Computed values

DFT-PBEsol gives Na2MgZnSTe2 (Cm) (remark: doubtful) a harmonic mean of the directional hole effective masses of 0.538 m0.
DFT-PBEsol predicts that Ta₂SrS₄O₂ (C2) has a harmonic mean of the directional hole effective masses of 0.918 m0 and a highest phonon frequency at q = 0 for the cell used in the calculation of 626.6 cm^-1.
vdW-DF-cx predicts that CdCa₂O₃ (Immm) has a harmonic mean of the directional hole effective masses of 1.123 m0.
DFT-PBEsol predicts that Mg₄KP₃ (R3̄m) has a harmonic mean of the directional hole effective masses of 0.407 m0, a modulus of rigidity (Hill average) of 28.76 GPa, a modulus of elasticity (Hill average) of 70.31 GPa, a single-crystal elastic constant C11 of 96.80 GPa and a single-crystal elastic constant C12 of 37.01 GPa.
DFT-PBEsol predicts that Tl₂Se₅ (I4/m) has a harmonic mean of the directional hole effective masses of 0.422 m0, a modulus of rigidity (Hill average) of 12.09 GPa, a modulus of elasticity (Hill average) of 30.27 GPa, a single-crystal elastic constant C11 of 41.12 GPa and a single-crystal elastic constant C12 of 0.71 GPa.
TM gives La₃Cs₃Te₅S (Cm) a harmonic mean of the directional hole effective masses of 0.798 m0 and a CsLaTe₂–CsLaS₂ mixing energy (R3m endmembers as reference) of 9.308 meV per atom.
r2SCAN+D3(BJ) gives InRbPH (P6₃mc) a harmonic mean of the directional hole effective masses of 0.293 m0.
DFT (LDA) predicts that InTl₃H₄S₄ (P1) has a harmonic mean of the directional hole effective masses of 1.170 m0.
DFT-r2SCAN gives AlGa₄P₄As (Imm2) a harmonic mean of the directional hole effective masses of 0.254 m0.
DFT-r2SCAN predicts that Hg₃NBr₃ (Pm) has a harmonic mean of the directional hole effective masses of 0.986 m0.
DFT-r2SCAN gives Mg6ZrS8 (Fm-3m) a harmonic mean of the directional hole effective masses of 0.638 m0.
DFT-PBEsol gives ZnMg₃SeTe₃ (Cm) a harmonic mean of the directional hole effective masses of 0.380 m0, a modulus of rigidity (Hill average) of 14.54 GPa, a modulus of elasticity (Hill average) of 39.02 GPa, a VRH Poisson's ratio of 0.342 and a vL (polycrystal) of 3.830 km s⁻¹.
DFT-r2SCAN gives NbAl₂LiO₆ (R3) a harmonic mean of the directional hole effective masses of 2.297 m0, a modulus of rigidity (Hill average) of 90.12 GPa, a modulus of elasticity (Hill average) of 230.5 GPa, a single-crystal elastic constant C11 of 336.5 GPa and a single-crystal elastic constant C12 of 150.6 GPa.
DFT-r2SCAN gives BaYAgS2Te (Cmcm) (remark: doubtful) a harmonic mean of the directional hole effective masses of 0.483 m0.
DFT-r2SCAN gives GaAuTi (F4̄3m) (remark: doubtful) a harmonic mean of the directional hole effective masses of 0.879 m0.
DFT-PBEsol predicts that LiBiCl6 (P312) (remark: doubtful) has a harmonic mean of the directional hole effective masses of 1.950 m0.
r2SCAN+D3(BJ)-ATM predicts that K₄Rb₄Se₃S (Pm) has a harmonic mean of the directional hole effective masses of 1.635 m0 and a RbKS–RbKSe mixing energy (Pnma endmembers as reference) of 1.841 meV per atom.
MGGAC predicts that Al₂GaNP₂ (Cm) has a harmonic mean of the directional hole effective masses of 0.498 m0.
DFT (LDA) gives LuScCs₂S₄ (P3̄m1) a harmonic mean of the directional hole effective masses of 0.591 m0.
revTPSS predicts that Li₃PSe₄ (P4̄3m) has a harmonic mean of the directional hole effective masses of 1.724 m0.
rSCAN gives PbSrSe₂ (P4/mmm) a harmonic mean of the directional hole effective masses of 0.163 m0.
r2SCAN+D4 predicts that Al₂Ca₂Se₅ (Ima2) (remark: doubtful) has a harmonic mean of the directional hole effective masses of 0.548 m0.
DFT-PBEsol predicts that K₂CsF₃ (P3̄m1) (remark: doubtful) has a harmonic mean of the directional hole effective masses of 4.339 m0.
DFT-PBEsol predicts that AgCs₂Cl (R3m) has a harmonic mean of the directional hole effective masses of 1.919 m0, a modulus of rigidity (Hill average) of 4.00 GPa, a modulus of elasticity (Hill average) of 10.59 GPa, a single-crystal elastic constant C11 of 12.74 GPa and a single-crystal elastic constant C12 of 7.80 GPa.
AM05 gives Au₂Sr₂SSeF₂ (P4mm) a harmonic mean of the directional hole effective masses of 0.435 m0.
SCAN+rVV10 gives LiNiBr4 (I-4) (remark: not the ground state; doubtful: it relaxed to a cell whose proportions differ from the given one's by over 8%) a harmonic mean of the directional hole effective masses of 1.038 m0 and a largest on-site spin moment of 1.683 Bohr magnetons.
DFT-HSE06 predicts that HfK₂F₄Cl₂ (C2/m) (remark: doubtful) has a harmonic mean of the directional hole effective masses of 4.911 m0.
DFT (LDA) gives MgCaSrAsSb (Cmc2₁) a harmonic mean of the directional hole effective masses of 0.472 m0.
DFT-PBEsol gives K2HfWO6 (Fm-3m) (remark: doubtful) a harmonic mean of the directional hole effective masses of 1.513 m0.
DFT-r2SCAN gives MgAgGaSe3 (Cm) a harmonic mean of the directional hole effective masses of 0.861 m0.
DFT-PBEsol predicts that ZnSr₃O₄ (I4̄2m) has a harmonic mean of the directional hole effective masses of 3.898 m0.
TASK predicts that Pb₇Se₅Te₂ (R3̄m) has a harmonic mean of the directional hole effective masses of 0.238 m0.